Computed values

compound  space group  functional  bulk modulus K [GPa]
Nb₂Ru₅Ir  Amm2  DFT-PBEsol  302
Pb₄SSe₂Te  R3m  SevenNet-l3i5 (machine-learned potential)  44
InGa₂AlAs₄  I4̄  DFT (r2SCAN)  70
Ga₂AlPAs₂  I4̄m2  GFN1-xTB (tight binding)  62